Q: What does MACE-MPA-0 (machine-learned potential) give for ZrCu4ZnAl2 (space group P4/mmm) (remark: without LO-TO splitting)?
A: The highest Γ-point phonon frequency is 278 cm^-1.

Task: estimate the DFT-HSE06 result for CaAg₃Ge (calcium silver germanide) (space group P4mm, no. 99) (remark: without LO-TO splitting).
Answer: highest Γ-point phonon frequency 205 cm^-1

Task: estimate the DFT-HSE06 result for the Sr-Hg-Ga compound SrHg₂Ga₂ (space group I4/mmm, no. 139) (remark: without LO-TO splitting).
Answer: highest Γ-point phonon frequency 136 cm^-1

Q: What does DFT-PBEsol give for Cs₂AuAs (cesium gold arsenide) (space group Cmcm, no. 63) (biaxially strained by +0.75% in the (001) plane) (remark: without LO-TO splitting)?
A: The highest Γ-point phonon frequency is 205 cm^-1.